## Ba4Ru4As3PF4 in I4mm
DFT-r2SCAN results
atomic volume: 20.3 A^3/atom